[a learned potential, harmonic, on a structure that the potential relaxed and DFT didn't] SrLaOs2N4 (space group P4/mmm): lowest optical phonon at Γ (negative if imaginary) by a learned potential = 97 cm⁻¹, highest phonon at Γ without the LO shift by a learned potential = 735 cm⁻¹, lowest phonon among the waves that double the cell (negative if imaginary) by a learned potential = 52 cm⁻¹, most imaginary phonon (negative, or 0 if there is none) by a learned potential = 0 cm⁻¹, top of the phonon spectrum by a learned potential = 898 cm⁻¹, mean phonon frequency by a learned potential = 339 cm⁻¹